## rhombohedral Li<sub>2</sub>HCl (R-3m, rhombohedral)
GGA-PBEsol results
lowest optical phonon at the zone centre (negative if imaginary): 219.4 cm⁻¹

## orthorhombic Pd<sub>2</sub>SnGe (Pmn2<sub>1</sub>, orthorhombic)
SevenNet-0 (machine-learned potential) results
lowest optical phonon at the zone centre (negative if imaginary): 54.68 cm⁻¹

## tetragonal IrCuAl<sub>4</sub> (I422, tetragonal)
GGA-PBE results
lowest optical phonon at the zone centre (negative if imaginary): 123.9 cm⁻¹

## hexagonal HfMoN<sub>2</sub> (P-6m2, hexagonal)
MACE-MPA-0 (machine-learned potential) results
remark: doubtful: it relaxed to a cell whose proportions differ from the given one's by over 8%
lowest optical phonon at the zone centre (negative if imaginary): -70.94 cm⁻¹

## WReCo2P2 (Pmn21)
SevenNet-l3i5 (machine-learned potential) results
lowest optical phonon at the zone centre (negative if imaginary): 67.95 cm⁻¹

## MgZnHF3 (Cmcm)
GGA-PBEsol results
lowest optical phonon at the zone centre (negative if imaginary): 83.61 cm⁻¹
mean electronic relative permittivity: 2.609
long-wavelength refractive index (mean over directions): 1.615

## trigonal In<sub>2</sub>PSb (P3m1, trigonal)
GGA-PBE results
lowest optical phonon at the zone centre (negative if imaginary): 35.91 cm⁻¹

## monoclinic In<sub>3</sub>Al<sub>2</sub>P<sub>2</sub>As<sub>3</sub> (Cm, monoclinic)
SevenNet-l3i5 (machine-learned potential) results
lowest optical phonon at the zone centre (negative if imaginary): 60.71 cm⁻¹

## rhombohedral Ga<sub>4</sub>AlP<sub>5</sub> (R3m, rhombohedral)
PET-MAD-S 1.6+D3(BJ) (machine-learned potential) results
lowest optical phonon at the zone centre (negative if imaginary): 56.42 cm⁻¹

## trigonal Be<sub>2</sub>YNbSi<sub>2</sub> (P-3m1, trigonal)
PET-OMat-S (machine-learned potential) results
lowest optical phonon at the zone centre (negative if imaginary): 169.5 cm⁻¹

## tetragonal MgTaNbO<sub>6</sub> (P4<sub>2</sub>nm, tetragonal)
MACE-MPA-0+D3(BJ) (machine-learned potential) results
lowest optical phonon at the zone centre (negative if imaginary): -44.92 cm⁻¹

## Cs4PBr (R-3m)
GGA-PBE results
lowest optical phonon at the zone centre (negative if imaginary): 29.65 cm⁻¹